monoclinic C7H7CuINO2 (space group P21/c) by r2SCAN+rVV10 -> Cu–I nearest-neighbor distance 2.62 Å